{"formula": "Zr2NbN3", "sg": "Immm", "xc": "vdW-DF-C09", "E_f [eV per atom]": -2.00}
{"formula": "NaN3", "sg": "C2/m", "measured": "NaN3 (R-3m): formation enthalpy = 21.7 kJ/mol, or 0.0562 eV/atom (298.15 K)", "xc": "PET-OMAD-S+D3(BJ) (machine-learned potential)", "E_f [eV per atom]": -0.25}